[r2SCAN+rVV10] bare Mo(110), reaction Hf(NMe2)4 → C8H23HfN4* + H* (by C-H scission; Hf(NMe2)4 = tetrakis(dimethylamido)hafnium) at a full inhibitor layer of (dimethylamino)trimethylsilane (bound by SiMe3(NMe2) → SiC5H14N* + ½ H2; 2.0 per nm²), 1.54 nm² cell (remark: an unconfirmed saddle; the inhibitors move aside, over an unknown barrier): q_Bader of the reacting Mo atom at the transition state = 0.20 e, q_Bader of the reacting C atom at the transition state = 0.24 e, q_Bader of the reacting H atom at the transition state = -0.22 e